DFT results

Mg5Hf3 (space group P4/mmm, No. 123); PET-OMat-S (machine-learned potential); stiffness matrix element C44: 39.32 GPa; ν_VRH: 0.274; isotropic aggregate V_P: 3.854 km s⁻¹; v_t (polycrystal): 2.151 km s⁻¹; elastic-constant Debye temperature T_D: 252.7 K
RbBrF (space group I4/mmm, No. 139); r2SCAN meta-GGA; stiffness matrix element C44: 4.07 GPa; ν_VRH: 0.328; isotropic aggregate V_P: 3.000 km s⁻¹; v_t (polycrystal): 1.518 km s⁻¹; elastic-constant Debye temperature T_D: 169.5 K
NbMoCr2C2 (space group P4mm, No. 99); MACE-MPA-0 (machine-learned potential); stiffness matrix element C44: 107.8 GPa; ν_VRH: 0.309; isotropic aggregate V_P: 7.907 km s⁻¹; v_t (polycrystal): 4.158 km s⁻¹; elastic-constant Debye temperature T_D: 616.1 K
BaNiSn2 (space group R-3m, No. 166); PET-OMat-S (machine-learned potential); stiffness matrix element C44: 34.90 GPa; ν_VRH: 0.240; isotropic aggregate V_P: 3.681 km s⁻¹; v_t (polycrystal): 2.152 km s⁻¹; elastic-constant Debye temperature T_D: 235.1 K